compound, symmetry, case, functional, remark, result
rutile titanium(IV) oxide, "P4₂/mnm, No. 136", "Vac_Ti defect, charge -3, spin 1/2, about C1 symmetry, nucleus: Ti with 6 O at 1.87 to 2.03 Å, 1.99 Å from the atom with the most spin", r2SCAN on HSE06 geometries, this charge is never the stable one; in a test radical the isotropic part was over 25% off the all-electron value, isotropic ⁴⁷Ti hyperfine coupling a 5.63 MHz; axial ⁴⁷Ti hyperfine coupling b (A∥ = a + 2b) -0.23 MHz
(101)-oriented α-cristobalite SiO₂ with 4.9 × 10¹⁴ surface Si-CH₃ groups/cm², -, "C atom (in C5H8O2; bonded to 2 C and O) of reacted acetylacetone (enol) (turned into C6H11O2 (with CH3 from the slab, on Si)), adsorbed at an areal density of 0.61/nm²", HSE06 ΔSCF on r2SCAN+rVV10 geometries, not checked against measurements; other products may be lower, "core-level C 1s binding-energy shift (relative to C bonded to O and 2 C in gaseous Hacac, 1.25, 1.43 and 1.50 Å from its heavy neighbours) -1.94 eV"
amorphous phase of In-Ga-Zn-O with 2:1:3 cation stoichiometry, -, "O atom (bonded to 1 In, 1 Ga and 2 Zn; 3.53 Å from the defect) at an O vacancy (charge +2; the missing O was bonded to 2 In and 1 Zn; nearest metals Zn at 2.1 Å, In at 2.2 Å, In at 2.3 Å, In at 3.3 Å and Zn at 3.5 Å)", LAK on r2SCAN geometries, such values missed their lab check; a learned potential made the glass, quadrupole coupling C_Q of ¹⁷O -1.21 MHz
amorphous phase of In-Ga-Zn-O with 5:1:6 cation stoichiometry, -, "O atom (bonded to 4 Zn; 2.91 Å from the defect) at interstitial H (charge -1; as H on metal; nearest metals Zn at 1.6 Å, In at 2.0 Å, Zn at 3.0 Å, Ga at 3.1 Å and Zn at 3.2 Å)", HSE06 on r2SCAN geometries, such values missed their lab check; a learned potential made the glass; usually not the lowest form at this charge, quadrupole coupling C_Q of ¹⁷O -2.14 MHz